lithium tetrafluoroantimonate (LiSbF4) [P213] was studied in r²SCAN (remark: signs depend on the cell's orientation), where its nonlinear optical coefficient d14 equals 0.63 pm/V.
Within r²SCAN, CdZnTeSe [Cc] (remark: signs depend on the cell's orientation) is found to have a nonlinear optical coefficient d32 of 43.1 pm/V, a nonlinear optical coefficient d31 of -42.9 pm/V, a nonlinear optical coefficient d11 of -6.15 pm/V, a nonlinear optical coefficient d13 of -3.79 pm/V, a nonlinear optical coefficient d12 of 0.52 pm/V and a nonlinear optical coefficient d33 of -0.16 pm/V.